bare W(110), reaction HfCp2Me2 → C12H15Hf* + H* (by C-H scission; HfCp2Me2 = bis(cyclopentadienyl)dimethylhafnium), 1.13 nm² cell, gas at 10 Pa by transition-state theory on rev-vdW-DF2//r2SCAN+rVV10 (remark: this method missed its lab check on sticking probabilities; a higher saddle may lie on the way; a lower path may exist; the adsorbed molecule has a nearly broken bond; with estimated vibrations) => Arrhenius activation energy at 250 °C, relative to the adsorbed state 2.48 eV, log k (base 10, k in s⁻¹) for the surface reaction from the adsorbed state at 250 °C -10.5
a-Si3N4 with 4.3 NH2/nm² and 4.3 NH/nm², reaction Ru(tmm)(CO)3 → Ru(tmm)(CO)2* + CO (Ru(tmm)(CO)3 = tricarbonyl(trimethylenemethane)ruthenium) at a full inhibitor layer of CF3COOH (bound by CF3COOH + NH2* → C2O2F3* + NH3; 3.4 per nm²), less one molecule per cell,, at a gas pressure of 10 Pa, in a 1.16 nm² simulation cell by transition-state theory on rev-vdW-DF2//r2SCAN+rVV10 (remark: not checked against measurements; an unconfirmed saddle; its edge-sharing tetrahedra may be unusually reactive; one patch of a glass that a learned potential made; the slab has a lower form; with estimated vibrations) => Arrhenius activation energy at 250 °C, relative to the adsorbed state 1.89 eV, log k (base 10, k in s⁻¹) for the surface reaction from the adsorbed state at 250 °C -4.8, common logarithm of the rate coefficient for the reverse process (per second) at 250 °C 7.4, log10 of the fraction of impinging molecules that react at 250 °C -17.6
clean Cu(111) surface, reaction [C2H5O]* + MoO2Cl2 → Cl* + [C2H5O]MoO2Cl at a full inhibitor layer of ethanol (bound by EtOH → C2H5O* + ½ H2; 4.7 per nm²), at a gas pressure of 10 Pa, in a 1.48 nm² simulation cell by transition-state theory on rev-vdW-DF2//r2SCAN+rVV10 (remark: not checked against measurements; a higher saddle may lie on the way; with estimated vibrations) => Arrhenius activation energy at 400 °C, relative to the adsorbed state 0.68 eV, log k (base 10, k in s⁻¹) for the surface reaction from the adsorbed state at 400 °C 8.2, common logarithm of the rate coefficient for the reverse process (per second) at 400 °C 10.7, log10 of the fraction of impinging molecules that react at 400 °C -0.1
amorphous Ta2O5 with 4.7 OH per nm², reaction [C2H3O2]* + Ru(tmm)(CO)3 → [C2H3O2]Ru(tmm)(CO)2* + CO (Ru(tmm)(CO)3 = tricarbonyl(trimethylenemethane)ruthenium) at a full inhibitor layer of acetic acid (bound by AcOH + OH* → C2H3O2* + H2O; 3.9 per nm²), less one molecule per cell,, 1.27 nm² cell, gas at 10 Pa by transition-state theory on optB88-vdW//r2SCAN+rVV10 (remark: not checked against measurements; from a constrained structure, not a true saddle; one patch of a glass that a learned potential made; the slab has a lower form; with estimated vibrations) => Arrhenius activation energy at 250 °C, relative to the adsorbed state 1.75 eV, log k (base 10, k in s⁻¹) for the surface reaction from the adsorbed state at 250 °C -4.2, common logarithm of the rate coefficient for the reverse process (per second) at 250 °C 9.0, log10 of the fraction of impinging molecules that react at 250 °C -9.5